{"compound": "sodium protactinium uranium nitride (Na₄PaU₃N₈)", "space_group": "R-3m", "method": "DFT-r2SCAN", "other spins edge below the valence band top [eV]": 0.17, "other spins edge above the conduction band bottom [eV]": 0.17}
{"compound": "rubidium potassium technetium fluoride (RbKTcF₆)", "space_group": "P-31c", "method": "DFT-r2SCAN", "other spins edge below the valence band top [eV]": 2.65, "other spins edge above the conduction band bottom [eV]": 1.32}